Computed values

polar orthorhombic Hf$_{0.25}$Zr$_{0.75}$O$_2$ with Ce substituting for 6.25% of the cations, fully relaxed, single Zr$_{23}$Hf$_7$Ce$_2$O$_{64}$ SQS | r²SCAN+rVV10 | a 5.280 Å | b-axis lattice parameter 5.078 Å | unit-cell parameter c 5.101 Å